DFT results

crystal, case, theory, remark, "Et − Ev (+2/+1), a-ZrO2 [eV]"
oxygen interstitial close to the amorphous ZrO2/amorphous SiO2 interface, "depth of 0.6 Å in amorphous ZrO2 from interface 1, 2 O neighbor(s) in charge state +2, 2 Si and 1 Zr neighbor(s) in charge state -2", DFT (r2SCAN), one site in one model; one charge is only metastable; the defect moves or rebonds away from this site; its depth differs with its charge; the same calculation in HSE06 missed its lab check, -0.75